Calculated properties

formula  space group  case  method  result
SnGeSSe  Pm  -  rev-vdW-DF2  average distance between S and its 3 nearest neighbours 2.579 Å
MoSeS  Pc  2 + 2 superlattice  PBE+D3(BJ)  average distance between S and its 3 nearest neighbours 2.400 Å; average distance between Se and its 3 nearest neighbours 2.527 Å